{"compound": "monoclinic-phase HfO2 (-111), bare, then loaded with HF at 0.8 per square nanometre", "system": "recoil ejection of HfF from the surface, 16.88 eV outward normal kick, whole HfF moiety with shared ligands, anchored by 6 Hf-O and 1 F-Hf bonds, Hf 1.71 Å below the highest atom, 1.31 nm² cell, 0 K, 1 trajectory", "method": "r2SCAN molecular dynamics", "remark": "may be off, as the trajectory didn't conserve energy well", "net potential-energy increase ΔE_p after 13.3 fs [eV]": 1.82, "net potential-energy increase ΔE_p after 26.8 fs [eV]": 4.14, "net potential-energy increase ΔE_p after 43.3 fs [eV]": 6.57, "net potential-energy increase ΔE_p after 62.8 fs [eV]": 8.36, "net potential-energy increase ΔE_p after 86.8 fs [eV]": 8.83, "net potential-energy increase ΔE_p after 119.8 fs [eV]": 10.81}
{"compound": "(111)-oriented Si slab with one Si-H bond per top atom, to which 5.2 HCl per nm² is then added", "system": "recoil ejection of SiHCl2 from the surface, COM kick to SiHCl2 along the outward normal, E_recoil = 4.954 eV, 1 Si-Si bond to slab, group's Si at depth 2.82 Å from topmost atom, A_cell = 1.15 nm², T = 0 K, one run", "method": "r2SCAN molecular dynamics", "net potential-energy increase ΔE_p after 346.19 fs [eV]": 3.86, "net potential-energy increase ΔE_p after 477.92 fs [eV]": 3.80}